Simulation summary

When GeSn2N4 (Pm) is calculated with LAK, the theoretical band gap is 0.85 eV.
When TlSbO2 (P4mm) is calculated with GW (G0W0@PBE) (remark: doubtful: the step to a band edge, which was taken from another method's bands, may not hold here), the theoretical band gap is 1.80 eV.
We ran DFT (PBEsol) on BaFe2P2I2 (Immm) (-0.5% uniaxial strain along [100]) and found that its theoretical band gap is 0.00 eV.
We ran DFT (r2SCAN) on zinc-blende cobalt mononitride (uniaxially strained by -3.6% along [111]) and found that its theoretical band gap is 0.00 eV.